* a-InGaZnO₄ (cooling rate 270 K/ps), O atom (bonded to 2 Ga and 2 Zn at 1.86 to 2.21 Å), defect-free, melt-quenched sample 4: r2SCAN with semicore states (remark: such values missed their lab check; a learned potential made the glass) C_Q(¹⁷O) -3.89 MHz